Calculated properties

## C$_{10}$H$_{28}$ClN$_5$O$_{11}$S (space group C2)
r²SCAN+rVV10 results
stiffness coefficient c$_{46}$: 2.6 GPa

## Ag$_3$Fe(AsO$_4$)$_2$ (space group C2/m)
r²SCAN+U results
stiffness coefficient c$_{44}$: 6.2 GPa
stiffness coefficient c$_{55}$: 26.2 GPa
stiffness coefficient c$_{66}$: -6.6 GPa
stiffness coefficient c$_{15}$: 11.7 GPa
stiffness coefficient c$_{25}$: 4.3 GPa
stiffness coefficient c$_{35}$: 1.6 GPa

## Ca$_2$P$_2$S$_6$ (space group R$\bar{3}$)
r²SCAN+rVV10 results
stiffness coefficient c$_{15}$: 3.8 GPa

## PtC$_4$O$_2$N$_2$H$_{10}$Cl$_2$ (space group P$\bar{1}$)
r²SCAN+rVV10 results
stiffness coefficient c$_{45}$: -2.5 GPa
stiffness coefficient c$_{46}$: -0.7 GPa
stiffness coefficient c$_{56}$: -1.2 GPa

## BaAu2SnTe4 (space group I222)
r²SCAN+rVV10 results
stiffness coefficient c$_{11}$: 61.6 GPa
stiffness coefficient c$_{12}$: 26.7 GPa
stiffness coefficient c$_{13}$: 16.2 GPa
stiffness coefficient c$_{22}$: 30.3 GPa
stiffness coefficient c$_{23}$: 19.3 GPa
stiffness coefficient c$_{33}$: 32.4 GPa

## CuV$_6$O$_{15}$ (space group P1)
r²SCAN+U results
stiffness coefficient c$_{11}$: 226 GPa
stiffness coefficient c$_{12}$: 58.4 GPa
stiffness coefficient c$_{13}$: 77.6 GPa
stiffness coefficient c$_{22}$: 104 GPa
stiffness coefficient c$_{23}$: 47.5 GPa
stiffness coefficient c$_{33}$: 169 GPa

## In$_3$Ga$_4$Sn$_2$ (space group P$\bar{1}$)
r2SCAN meta-GGA results
stiffness coefficient c$_{45}$: 3.0 GPa
stiffness coefficient c$_{46}$: -1.2 GPa
stiffness coefficient c$_{56}$: -4.0 GPa

## Heusler Co$_2$ZrAl
r2SCAN meta-GGA results
stiffness coefficient c$_{11}$: 268 GPa
stiffness coefficient c$_{12}$: 91.1 GPa
stiffness coefficient c$_{44}$: 106 GPa

## CaY3Se4 (space group Cmmm)
r2SCAN meta-GGA results
stiffness coefficient c$_{11}$: 127 GPa
stiffness coefficient c$_{12}$: 21.5 GPa
stiffness coefficient c$_{13}$: 77.4 GPa
stiffness coefficient c$_{22}$: 186 GPa
stiffness coefficient c$_{23}$: 20.4 GPa
stiffness coefficient c$_{33}$: 128 GPa

## ZrNi$_4$Au (space group F$\bar{4}$3m)
r2SCAN meta-GGA results
stiffness coefficient c$_{11}$: 314 GPa
stiffness coefficient c$_{12}$: 146 GPa
stiffness coefficient c$_{44}$: 105 GPa

## SnGe$_2$F$_8$ (space group C2/m)
r²SCAN+rVV10 results
remark: elastically unstable
stiffness coefficient c$_{44}$: 0.2 GPa
stiffness coefficient c$_{55}$: 12.0 GPa
stiffness coefficient c$_{66}$: 0.2 GPa
stiffness coefficient c$_{15}$: 1.4 GPa
stiffness coefficient c$_{25}$: 5.9 GPa
stiffness coefficient c$_{35}$: 1.1 GPa

## TaVMn$_2$ (space group P4/mmm)
r2SCAN meta-GGA results
stiffness coefficient c$_{11}$: 505 GPa
stiffness coefficient c$_{12}$: 119 GPa
stiffness coefficient c$_{13}$: 130 GPa
stiffness coefficient c$_{33}$: 508 GPa
stiffness coefficient c$_{44}$: 93.4 GPa
stiffness coefficient c$_{66}$: 94.9 GPa

## Ba$_2$Cd$_2$Sb$_3$ (space group C2/m)
r²SCAN+rVV10 results
stiffness coefficient c$_{46}$: -2.4 GPa

## CaFe$_2$Ge$_2$ (space group C2/m)
r2SCAN meta-GGA results
stiffness coefficient c$_{46}$: 4.4 GPa

## Y$_6$GeTe$_3$Se$_2$ (space group C2/m)
r²SCAN+rVV10 results
stiffness coefficient c$_{44}$: 59.8 GPa
stiffness coefficient c$_{55}$: 59.9 GPa
stiffness coefficient c$_{66}$: 44.8 GPa
stiffness coefficient c$_{15}$: -23.5 GPa
stiffness coefficient c$_{25}$: 23.3 GPa
stiffness coefficient c$_{35}$: 0.1 GPa

## Sc$_6$IrO$_{12}$ (space group R$\bar{3}$)
r2SCAN meta-GGA results
stiffness coefficient c$_{11}$: 266 GPa
stiffness coefficient c$_{12}$: 141 GPa
stiffness coefficient c$_{13}$: 120 GPa
stiffness coefficient c$_{33}$: 307 GPa
stiffness coefficient c$_{44}$: 95.8 GPa
stiffness coefficient c$_{14}$: -20.1 GPa

## yttrium orthoscandate (YScO$_3$) (space group Ibca)
r2SCAN meta-GGA results
stiffness coefficient c$_{11}$: 238 GPa
stiffness coefficient c$_{12}$: 119 GPa
stiffness coefficient c$_{13}$: 117 GPa
stiffness coefficient c$_{22}$: 250 GPa
stiffness coefficient c$_{23}$: 119 GPa
stiffness coefficient c$_{33}$: 256 GPa

## LaMgAuGa$_2$ (space group Imm2)
r2SCAN meta-GGA results
stiffness coefficient c$_{11}$: 124 GPa
stiffness coefficient c$_{12}$: 40.4 GPa
stiffness coefficient c$_{13}$: 61.9 GPa
stiffness coefficient c$_{22}$: 138 GPa
stiffness coefficient c$_{23}$: 59.7 GPa
stiffness coefficient c$_{33}$: 116 GPa

## Fe$_5$RuAl$_6$ (space group P2/m)
r2SCAN meta-GGA results
stiffness coefficient c$_{44}$: 121 GPa
stiffness coefficient c$_{55}$: 86.9 GPa
stiffness coefficient c$_{66}$: 128 GPa
stiffness coefficient c$_{15}$: -34.2 GPa
stiffness coefficient c$_{25}$: 7.6 GPa
stiffness coefficient c$_{35}$: -15.1 GPa

## BaBiAlS$_4$ (space group P2$_1$/m)
r²SCAN+rVV10 results
remark: elastically unstable
stiffness coefficient c$_{11}$: 53.6 GPa
stiffness coefficient c$_{12}$: 8.4 GPa
stiffness coefficient c$_{13}$: 22.2 GPa
stiffness coefficient c$_{22}$: 66.7 GPa
stiffness coefficient c$_{23}$: 13.4 GPa
stiffness coefficient c$_{33}$: 83.2 GPa

## AuCrS4 (space group P2/m)
r2SCAN meta-GGA results
stiffness coefficient c$_{46}$: -11.0 GPa

## Sc5Rh2Ga5 (space group Immm)
r2SCAN meta-GGA results
stiffness coefficient c$_{44}$: 50.1 GPa
stiffness coefficient c$_{55}$: 81.0 GPa
stiffness coefficient c$_{66}$: 58.0 GPa

## La2In3Al2 (space group C2/m)
r2SCAN meta-GGA results
stiffness coefficient c$_{44}$: 39.1 GPa
stiffness coefficient c$_{55}$: 30.2 GPa
stiffness coefficient c$_{66}$: 52.4 GPa
stiffness coefficient c$_{15}$: -4.1 GPa
stiffness coefficient c$_{25}$: -9.4 GPa
stiffness coefficient c$_{35}$: -0.6 GPa

## FeNiSb$_4$ (space group P2/m)
r2SCAN meta-GGA results
stiffness coefficient c$_{46}$: 0.6 GPa

## Ca3In4Al2 (space group C2/m)
r2SCAN meta-GGA results
stiffness coefficient c$_{44}$: 32.1 GPa
stiffness coefficient c$_{55}$: 21.9 GPa
stiffness coefficient c$_{66}$: 37.2 GPa
stiffness coefficient c$_{15}$: -19.1 GPa
stiffness coefficient c$_{25}$: 0.1 GPa
stiffness coefficient c$_{35}$: -19.2 GPa

## Zr$_4$PTe$_4$ (space group C2/m)
r²SCAN+rVV10 results
stiffness coefficient c$_{11}$: 109 GPa
stiffness coefficient c$_{12}$: 45.6 GPa
stiffness coefficient c$_{13}$: 28.3 GPa
stiffness coefficient c$_{22}$: 129 GPa
stiffness coefficient c$_{23}$: 17.5 GPa
stiffness coefficient c$_{33}$: 132 GPa

## InV(PO$_4$)$_2$ (space group C2/m)
r²SCAN+U results
stiffness coefficient c$_{11}$: 150 GPa
stiffness coefficient c$_{12}$: 78.6 GPa
stiffness coefficient c$_{13}$: 51.5 GPa
stiffness coefficient c$_{22}$: 291 GPa
stiffness coefficient c$_{23}$: 94.7 GPa
stiffness coefficient c$_{33}$: 168 GPa

## La$_2$AgAl$_2$ (space group C2/m)
r2SCAN meta-GGA results
stiffness coefficient c$_{46}$: 0.8 GPa

## MgSe$_2$O$_6$F$_2$ (space group P$\bar{3}$)
r²SCAN+rVV10 results
stiffness coefficient c$_{11}$: 57.7 GPa
stiffness coefficient c$_{12}$: 3.6 GPa
stiffness coefficient c$_{13}$: 14.1 GPa
stiffness coefficient c$_{33}$: 30.8 GPa
stiffness coefficient c$_{44}$: 13.9 GPa
stiffness coefficient c$_{14}$: -5.2 GPa

## Ti$_5$Ta$_5$Mo$_2$ (space group C2/m)
r2SCAN meta-GGA results
stiffness coefficient c$_{11}$: 253 GPa
stiffness coefficient c$_{12}$: 137 GPa
stiffness coefficient c$_{13}$: 121 GPa
stiffness coefficient c$_{22}$: 244 GPa
stiffness coefficient c$_{23}$: 121 GPa
stiffness coefficient c$_{33}$: 263 GPa

## C$_{10}$H$_{10}$Cl$_6$N$_2$O$_2$U (space group P$\bar{1}$)
r²SCAN+rVV10 results
stiffness coefficient c$_{24}$: -4.5 GPa
stiffness coefficient c$_{25}$: -1.5 GPa
stiffness coefficient c$_{26}$: 2.9 GPa
stiffness coefficient c$_{34}$: -1.4 GPa
stiffness coefficient c$_{35}$: 1.2 GPa
stiffness coefficient c$_{36}$: 1.5 GPa

## Mn$_3$TeO$_8$ (space group Cmc2$_1$)
r²SCAN+U results
stiffness coefficient c$_{11}$: 236 GPa
stiffness coefficient c$_{12}$: 75.2 GPa
stiffness coefficient c$_{13}$: 79.7 GPa
stiffness coefficient c$_{22}$: 198 GPa
stiffness coefficient c$_{23}$: 70.6 GPa
stiffness coefficient c$_{33}$: 213 GPa